crystal	functional	remark	segregation energy relative to the same defect in bulk NiAl (negative = favourable) [eV]
diffusion of the pair of substitutional Sn and a vacancy on Ni sites along the Σ5 (310)[001] symmetric tilt grain boundary in CsCl-type NiAl	RPBE	not checked against measurements	-2.63